1. MoO₂Br₂, two-dimensional structure: PBE a 3.983 angstrom, unit-cell parameter b 7.775 angstrom, z_max − z_min of the atomic positions 4.832 angstrom
2. defect chalcopyrite ZnGa2S4 (I-4), Cd substituting for Zn, 1 in 5: r²SCAN a 5.354 angstrom, unit cell dimension c 10.39 angstrom, ⟨d_NN⟩ (dopant site, 4-fold coordination) 2.522 angstrom, relative change in volume per atom 1.780 %
3. ordered GaSe₀.₇₅S₀.₂₅ (P3m1), Si_Ga center (site 3 of 4), 25% Si substitution: PBE+D3(BJ) a 3.777 angstrom, unit cell dimension c 15.41 angstrom, ⟨d_NN⟩ (dopant site, 4-fold coordination) 2.398 angstrom, relative change in volume per atom -0.411 %
4. RbZn4As3 (P4/mmm), Ga substituting for Zn, 6.25% Ga: r²SCAN a 4.205 angstrom, unit cell dimension c 10.25 angstrom, ⟨d_NN⟩ (dopant site, 4-fold coordination) 2.562 angstrom, relative change in volume per atom 1.080 %